First-principles data

## Ru3Ir (P63/mmc)
PBEsol results
enthalpy of formation: -0.05 eV atom⁻¹

## tetragonal Ga3P2As (No. 119)
HSE06 results
enthalpy of formation: -0.49 eV atom⁻¹